Calculated properties

Sn₅O₆ (space group P2₁/c), (100) facet / r2SCAN meta-GGA / surface energy per unit area: 0.1 J/m²
Rh₃Cu₂Al₄ (space group I4/mmm), (110) facet / r2SCAN meta-GGA / surface energy per unit area: 1.8 J/m²
Ni3CuN (space group Pm-3m), (100) surface / r2SCAN meta-GGA / surface energy per unit area: 1.7 J/m²
SrAl3 (space group P63/mmc), (10-10) surface / r2SCAN meta-GGA / surface energy per unit area: 0.8 J/m²